DFT results

monoclinic Si3O4 (space group P21/c, monoclinic) by rVV10 => mean distance from the Si site to its first shell of neighbours 1.815 Å
triclinic Si4S7O (space group P1, triclinic), on the lattice of Ge4S7O by PBEsol (remark: doubtful: the result may have an error that comes from the set-up or the analysis) => mean distance from the Si site to its first shell of neighbours 2.049 Å